DFT results

Sc₅OsPd₄ (P4/mmm)
functional: DFT (PBEsol)
bulk elastic modulus: 134 GPa

WBO₄ (I4̄)
functional: PET-OMat-S (machine-learned potential)
remark: doubtful: it relaxed to a cell whose proportions differ from the given one's by over 8%
bulk elastic modulus: 20 GPa

V₂Al (I4/mmm)
functional: r2SCAN meta-GGA
bulk elastic modulus: 161 GPa

Cd2Mg4Se3Te3 (P3m1)
functional: DFT (PBEsol)
bulk elastic modulus: 43 GPa

NbMoAuAl₅ (Pmm2)
functional: DFT (PBEsol)
bulk elastic modulus: 149 GPa

PdPtAuZn (I4/mmm)
functional: r2SCAN meta-GGA
bulk elastic modulus: 180 GPa

SbInO₃ (Pnma)
functional: SevenNet-l3i5 (machine-learned potential)
bulk elastic modulus: 110 GPa

Hf8Ru3Pd (P4/mmm)
functional: r2SCAN meta-GGA
bulk elastic modulus: 152 GPa

Ru₇Co₃ (P6̄m2)
functional: PET-OMat-S (machine-learned potential)
bulk elastic modulus: 247 GPa

Ba2SrGaO (P4/mmm)
functional: HSE06 hybrid DFT
bulk elastic modulus: 35 GPa

Mo₄CrSi₃ (I4/mcm)
functional: MACE-MPA-0 (machine-learned potential)
bulk elastic modulus: 264 GPa

Ni₃AgSn₃ (Cm)
functional: PET-OMat-S (machine-learned potential)
bulk elastic modulus: 97 GPa

Co4ZnAl3 (P4/mmm), on the lattice of Co4ZnGa3
functional: PET-OMat-S (machine-learned potential)
bulk elastic modulus: 153 GPa

Sc4ZrAg5 (P4/mmm)
functional: r2SCAN meta-GGA
bulk elastic modulus: 93 GPa

Fe₂MnPd (Fm3̄m)
functional: DFT (PBEsol)
bulk elastic modulus: 153 GPa

Mn₄HgO₅ (I4/m)
functional: SevenNet-0 (machine-learned potential)
bulk elastic modulus: 125 GPa

Ag₂CdSiS₄ (Pmn2₁)
functional: PET-OMAD-S (machine-learned potential)
bulk elastic modulus: 63 GPa

BeCd3Se2Te2 (Pmm2)
functional: SevenNet-l3i5 (machine-learned potential)
bulk elastic modulus: 42 GPa

TaCuSi (P63/mmc), on the lattice of HfCuSi
functional: r2SCAN meta-GGA
bulk elastic modulus: 138 GPa

Cr₃Ni (Pm3̄n)
functional: MEAM (force field)
bulk elastic modulus: 197 GPa

CsPdO6Br (P312), on the lattice of CsPdO6I
functional: SevenNet-l3i5 (machine-learned potential)
bulk elastic modulus: 36 GPa

MoCr₃Al₂C₂ (P3m1)
functional: SevenNet-l3i5 (machine-learned potential)
bulk elastic modulus: 165 GPa

HfPbO4 (Cmmm)
functional: DFT (PBEsol)
bulk elastic modulus: 177 GPa

Be3Hg2Zn3S8 (P3m1)
functional: PET-OMat-S (machine-learned potential)
bulk elastic modulus: 69 GPa

Co₃Ni₄ (C2/m)
functional: PET-OMat-S (machine-learned potential)
bulk elastic modulus: 186 GPa

double perovskite Ba₂CdOsO₆
functional: DFT (PBEsol)
bulk elastic modulus: 134 GPa

Sc₄GaC₂Bi (P6̄m2)
functional: HSE06 hybrid DFT
bulk elastic modulus: 98 GPa

CdZn₃O₄ (P4̄m2)
functional: DFT (PBEsol)
bulk elastic modulus: 134 GPa

Ir₇Ni₂ (P3̄1m), same cell size and shape as Co₇Ni₂
functional: r2SCAN meta-GGA
bulk elastic modulus: 959 GPa

Mo₂ZrTiSi₄ (Pm)
functional: PET-OMAD-S (machine-learned potential)
bulk elastic modulus: 176 GPa

AlMoN₂ (P3̄m1)
functional: PET-OMat-S (machine-learned potential)
bulk elastic modulus: 289 GPa

MoPd₅ (P6̄2m)
functional: EAM (force field)
bulk elastic modulus: 164 GPa